Task: estimate the optPBE-vdW result for NiSi2 in Fm-3m (+0.75% biaxial strain in the (110) plane) (remark: without LO-TO splitting).
Answer: highest-frequency Γ mode without LO–TO splitting 303 cm-1

Q: What does DFT (PBEsol) give for zinc-blende GaN in F-43m (-0.8% biaxial strain in the (001) plane)?
A: The elastic strain energy is 1.237 meV per atom and the average in-plane stress (tensile positive) is -2.104 GPa.

Task: estimate the r2SCAN+rVV10 result for hexagonal sodium gold fluoride (NaAuF$_2$) in P6$_3$/mmc, #194.
Answer: calculated E$_g$ (direct) 0.816 eV

Q: What does DFT (r2SCAN) give for hexagonal W$_3$Hf$_3$Ge$_2$Si in P$\bar{6}$2m, #189?
A: The theoretical density is 13.87 g/cm³, the mean nearest-neighbour (NN) spacing is 2.634 angstrom, the lattice parameter a is 7.114 angstrom, the unit-cell parameter c is 3.444 angstrom and the average distance from the Hf site to its 13 nearest neighbors is 2.992 angstrom.